First-principles data

- CoMg3In (P4/mmm): r2SCAN meta-GGA density 3.698 g/cm³, mean distance to the nearest neighbour 2.593 Å, lattice constant a 4.773 Å, lattice constant c 4.862 Å, mean distance from In to its 2 nearest neighbours 2.431 Å, mean distance from Mg to its 2 nearest neighbours 2.716 Å
- La3ZnCd2Ga9 (F222): r2SCAN meta-GGA density 7.085 g/cm³, mean distance to the nearest neighbour 2.697 Å, lattice constant a 6.250 Å, lattice constant b 10.67 Å, lattice constant c 18.76 Å, mean distance from Zn to its 4 nearest neighbours 2.557 Å
- La5Lu3Si8O28 (P1): r2SCAN meta-GGA density 5.497 g/cm³, mean distance to the nearest neighbour 1.747 Å, lattice constant a 6.810 Å, lattice constant b 6.834 Å, lattice constant c 12.30 Å, mean distance from Lu to its 7 nearest neighbours 2.363 Å
- LaCrCl3F3 (Fmm2): HSE06 hybrid DFT density 2.942 g/cm³, mean distance to the nearest neighbour 2.120 Å, lattice constant a 8.320 Å, lattice constant b 10.25 Å, lattice constant c 9.380 Å, mean distance from F to its nearest neighbour 1.917 Å
- Zn6SnO8 (Fm-3m): HSE06 hybrid DFT density 6.561 g/cm³, mean distance to the nearest neighbour 2.107 Å, lattice constant a 8.648 Å, mean distance from Zn to its 6 nearest neighbours 2.164 Å
- MnCuFeGe3 (Imma): r2SCAN meta-GGA density 7.130 g/cm³, mean distance to the nearest neighbour 2.490 Å, lattice constant a 8.241 Å, lattice constant b 8.821 Å, lattice constant c 5.027 Å, mean distance from Mn to its 10 nearest neighbours 2.533 Å
- Y2Nb3C4 (C2/m): r2SCAN meta-GGA density 6.569 g/cm³, mean distance to the nearest neighbour 2.208 Å, lattice constant a 10.77 Å, lattice constant b 3.237 Å, lattice constant c 8.247 Å, β of the conventional cell 117.4 °
- Pt3CuNiAl3 (I4mm): r2SCAN meta-GGA density 11.70 g/cm³, mean distance to the nearest neighbour 2.515 Å, lattice constant a 5.554 Å, lattice constant c 14.51 Å, mean distance from Cu to its 12 nearest neighbours 2.721 Å, mean distance from Ni to its 12 nearest neighbours 2.712 Å
- CdZnO2 (C2/m): r2SCAN meta-GGA density 7.627 g/cm³, mean distance to the nearest neighbour 2.212 Å, mean distance from Zn to its 2 nearest neighbours 2.168 Å
- Nd2Bi3SbO8I2 (I4mm): DFT (PBEsol) density 8.097 g/cm³, mean distance to the nearest neighbour 2.398 Å, lattice constant a 5.545 Å, lattice constant c 18.93 Å, mean distance from Bi to its 4 nearest neighbours 2.264 Å, mean distance from Sb to its 4 nearest neighbours 2.139 Å
- MnCoPd2Ni8 (P-1): DFT (PBEsol) density 9.711 g/cm³, mean distance to the nearest neighbour 2.461 Å, lattice constant a 5.089 Å, lattice constant b 5.567 Å, lattice constant c 5.680 Å, mean distance from Co to its 12 nearest neighbours 2.526 Å
- ZrTi6Sn3Si (R3m): r2SCAN meta-GGA density 6.248 g/cm³, mean distance to the nearest neighbour 2.742 Å, lattice constant a 5.647 Å, lattice constant c 22.02 Å, mean distance from Sn to its 10 nearest neighbours 2.980 Å, mean distance from Si to its 10 nearest neighbours 2.772 Å
- Ir4As4TeSe3 (R3): HSE06 hybrid DFT density 11.01 g/cm³, mean distance to the nearest neighbour 2.454 Å, lattice constant a 8.526 Å, lattice constant c 10.30 Å, mean distance from Te to its 4 nearest neighbours 2.556 Å, mean distance from Se to its 4 nearest neighbours 2.507 Å
- Ir3RhP8 (P1): HSE06 hybrid DFT density 8.581 g/cm³, mean distance to the nearest neighbour 2.242 Å, lattice constant a 5.728 Å, lattice constant b 5.782 Å, lattice constant c 5.833 Å, mean distance from Rh to its 6 nearest neighbours 2.356 Å
- Pt8AgAu (P2/m): r2SCAN meta-GGA density 19.82 g/cm³, mean distance to the nearest neighbour 2.775 Å, lattice constant a 4.821 Å, lattice constant b 2.775 Å, lattice constant c 11.79 Å, β of the conventional cell 97.94 °
- CsKMgSnS4 (I222): r2SCAN meta-GGA density 3.292 g/cm³, mean distance to the nearest neighbour 2.659 Å, lattice constant a 6.686 Å, lattice constant b 8.139 Å, lattice constant c 8.218 Å, mean distance from Cs to its 10 nearest neighbours 3.479 Å
- Cs3Bi3S3Te2Se (Cm): HSE06 hybrid DFT density 5.825 g/cm³, mean distance to the nearest neighbour 3.014 Å, lattice constant a 7.544 Å, lattice constant b 13.08 Å, lattice constant c 8.794 Å, β of the conventional cell 106.9 °
- YMoAs3 (P2_1/m): r2SCAN meta-GGA density 4.523 g/cm³, mean distance to the nearest neighbour 2.495 Å, lattice constant a 7.380 Å, lattice constant b 4.240 Å, lattice constant c 10.19 Å, β of the conventional cell 109.3 °
- CaPdPtAu4 (I-4m2): r2SCAN meta-GGA density 14.46 g/cm³, mean distance to the nearest neighbour 2.785 Å, lattice constant a 6.911 Å, lattice constant c 5.430 Å, mean distance from Pd to its 10 nearest neighbours 2.811 Å, mean distance from Pt to its 10 nearest neighbours 2.811 Å
- Nb5WPtAl (Pmm2): r2SCAN meta-GGA density 10.65 g/cm³, mean distance to the nearest neighbour 2.628 Å, lattice constant a 5.125 Å, lattice constant b 5.132 Å, lattice constant c 5.162 Å, mean distance from W to its 14 nearest neighbours 2.978 Å
- LaLuAl2O6 (P4/mmm): HSE06 hybrid DFT density 7.503 g/cm³, mean distance to the nearest neighbour 2.009 Å, mean distance from La to its 12 nearest neighbours 2.648 Å, mean distance from Lu to its 12 nearest neighbours 2.608 Å
- ordered Zr5Zn0.5Cd0.5Pb3 (P-31m): r2SCAN meta-GGA density 9.603 g/cm³, mean distance to the nearest neighbour 2.911 Å, lattice constant a 8.819 Å, lattice constant c 5.990 Å, mean distance from Cd to its 8 nearest neighbours 2.899 Å, mean distance from Zn to its 8 nearest neighbours 2.838 Å
- TlIn3ZrTe4 (P-1): r2SCAN meta-GGA density 6.393 g/cm³, mean distance to the nearest neighbour 3.021 Å, lattice constant a 7.624 Å, lattice constant b 8.616 Å, lattice constant c 9.823 Å, mean distance from Tl to its 4 nearest neighbours 3.373 Å
- Zr4Nb4Bi3Sb (Amm2): r2SCAN meta-GGA density 9.283 g/cm³, mean distance to the nearest neighbour 2.968 Å, lattice constant a 5.946 Å, lattice constant b 5.954 Å, lattice constant c 15.01 Å, mean distance from Sb to its 9 nearest neighbours 2.970 Å
- Hf4Zr2CO2 (C2/m): r2SCAN meta-GGA density 10.99 g/cm³, mean distance to the nearest neighbour 2.260 Å, lattice constant a 5.598 Å, lattice constant b 9.800 Å, lattice constant c 5.179 Å, β of the conventional cell 90.41 °
- CuInSnTe2Se2 (P1): HSE06 hybrid DFT density 5.571 g/cm³, mean distance to the nearest neighbour 2.554 Å, lattice constant a 5.888 Å, lattice constant b 5.972 Å, lattice constant c 7.220 Å, mean distance from Te to its 3 nearest neighbours 2.734 Å
- ordered MoSe1.5S0.5 (P-1): r2SCAN+D3(BJ) density 6.131 g/cm³, mean distance to the nearest neighbour 2.498 Å, lattice constant a 6.517 Å, lattice constant b 6.681 Å, lattice constant c 7.334 Å, mean distance from S to its 3 nearest neighbours 2.492 Å
- Y5GaGe3 (Cm): r2SCAN meta-GGA density 5.629 g/cm³, mean distance to the nearest neighbour 2.828 Å, lattice constant a 10.90 Å, lattice constant b 4.314 Å, lattice constant c 9.889 Å, β of the conventional cell 111.8 °
- ordered Si0.125Ge0.875 (Cm): r2SCAN meta-GGA density 4.969 g/cm³, mean distance to the nearest neighbour 2.427 Å, lattice constant a 14.82 Å, lattice constant b 3.971 Å, lattice constant c 6.878 Å, β of the conventional cell 117.6 °
- CdPbS2 (C2/m): HSE06 hybrid DFT density 6.791 g/cm³, mean distance to the nearest neighbour 2.709 Å, lattice constant a 6.976 Å, lattice constant b 12.25 Å, lattice constant c 6.916 Å, β of the conventional cell 107.7 °
- Cd3Sn2PbAs3Sb3 (Cm): r2SCAN meta-GGA density 5.914 g/cm³, mean distance to the nearest neighbour 2.677 Å, lattice constant a 7.782 Å, lattice constant b 13.49 Å, lattice constant c 7.787 Å, β of the conventional cell 109.5 °
- ordered Sn0.25Ge0.75Se0.25S0.25Te0.5 (Pm): DFT (PBEsol) density 5.936 g/cm³, mean distance to the nearest neighbour 2.746 Å, lattice constant a 7.072 Å, lattice constant b 4.077 Å, lattice constant c 13.84 Å, β of the conventional cell 99.71 °